Simulation summary

- bare monoclinic HfO2(-111), surface Hf atom (bonded to 6 O, and to Br of the adsorbate; 1.1 Å below the adsorbate-free surface's top heavy atom) beside intact adsorbed HBr, coverage 0.76 per nm²: HSE06 ΔSCF on r2SCAN+rVV10 geometries (remark: its lab check passed, but had no case like this; at best metastable, as a reacted form is lower; less sure for a transition metal in a compound) E_B(Hf 4f7/2) − E_B(substrate Hf 4f7/2) 0.31 eV